{"compound": "α-Al2O3", "space_group": "R-3c", "system": "Pt on Al's site, charge -2, spin 1/2, about C1 symmetry, nucleus: Pt with 3 O at 2.01 to 2.12 Å, part of the defect and with the most spin", "method": "PBEsol on HSE06 geometries", "remark": "transition-metal guests' couplings missed their lab check; this charge is never the stable one; much of the isotropic part may be the PAW potential's error; the orbital term is left out, and may be large", "A_iso(¹⁹⁵Pt) [MHz]": 851}